Computed values

NaH4WNS4 in I-4; HSE06+D3; calculated density: 2.834 g/cm^3; average nearest-neighbour interatomic distance: 1.717 angstrom; cell parameter a: 7.803 angstrom; lattice parameter c: 6.798 angstrom; ⟨dNN⟩ (Na site, 4-fold coordination): 2.809 angstrom
MgTe in F-43m; r²SCAN; calculated density: 3.733 g/cm^3; average nearest-neighbour interatomic distance: 2.800 angstrom; cell parameter a: 6.466 angstrom; ⟨dNN⟩ (Mg site, 4-fold coordination): 2.800 angstrom [expt.: a = 6.42 Å (zincblende); MgTe (wurtzite, P63mc): density 3.85 g/cm³]
fluorosulfonyl azide in #9; r2SCAN+D3(BJ); calculated density: 2.129 g/cm^3; average nearest-neighbour interatomic distance: 1.327 angstrom; conventional unit-cell parameter β: 121.1 °; shortest O–neighbor distance in the first coordination shell: 1.414 angstrom; longest O–X distance (X = first-shell neighbor): 1.418 angstrom
ordered Ge0.8Si0.2 in #139; PBEsol; calculated density: 5.832 g/cm^3; average nearest-neighbour interatomic distance: 2.643 angstrom; cell parameter a: 7.237 angstrom; lattice parameter c: 3.464 angstrom; ⟨dNN⟩ (Ge site, 12-fold coordination): 3.047 angstrom
Mg2CdZn3Se6 in P3m1; HSE06; calculated density: 5.716 g/cm^3; average nearest-neighbour interatomic distance: 2.700 angstrom; cell parameter a: 3.843 angstrom; lattice parameter c: 18.87 angstrom; ⟨dNN⟩ (Se site, 6-fold coordination): 2.720 angstrom
Hf2In2N in R-3m; r²SCAN; calculated density: 10.70 g/cm^3; average nearest-neighbour interatomic distance: 2.487 angstrom; cell parameter a: 3.248 angstrom; lattice parameter c: 30.62 angstrom; ⟨dNN⟩ (Hf site, 3-fold coordination): 2.251 angstrom
YRhPt in Imma; r²SCAN; calculated density: 11.84 g/cm^3; average nearest-neighbour interatomic distance: 2.827 angstrom; cell parameter a: 5.341 angstrom; lattice constant b: 5.360 angstrom; lattice parameter c: 7.581 angstrom; ⟨dNN⟩ (Y site, 16-fold coordination): 3.174 angstrom
TiRh7 intermetallic in #225, biaxial ε∥ = +2%, (001) plane; r²SCAN; calculated density: 11.31 g/cm^3; average nearest-neighbour interatomic distance: 2.695 angstrom; shortest Rh–neighbor distance in the first coordination shell: 2.695 angstrom; longest Rh–X distance (X = first-shell neighbor): 2.747 angstrom; relative change in the (001) interplanar spacing: -1.844 %
iridium silicide (IrSi2) in #225; r²SCAN; calculated density: 9.021 g/cm^3; average nearest-neighbour interatomic distance: 2.458 angstrom; cell parameter a: 5.676 angstrom; ⟨dNN⟩ (Ir site, 8-fold coordination): 2.458 angstrom
Rb4SSe in R-3m; PBEsol; calculated density: 3.156 g/cm^3; average nearest-neighbour interatomic distance: 3.346 angstrom; cell parameter a: 5.523 angstrom; lattice parameter c: 27.06 angstrom; average distance from the Rb site to its first coordination shell: 3.591 angstrom
Sc3Ir2Ag in P4/mmm; r²SCAN; calculated density: 9.804 g/cm^3; average nearest-neighbour interatomic distance: 2.806 angstrom; cell parameter a: 3.178 angstrom; lattice parameter c: 10.52 angstrom; ⟨dNN⟩ (Sc site, 14-fold coordination): 3.039 angstrom
Ba2Ag2Cd2S5 in C2/m; HSE06; calculated density: 5.237 g/cm^3; average nearest-neighbour interatomic distance: 2.644 angstrom; cell parameter a: 14.39 angstrom; lattice constant b: 4.227 angstrom; lattice parameter c: 9.778 angstrom; conventional unit-cell parameter β: 111.0 °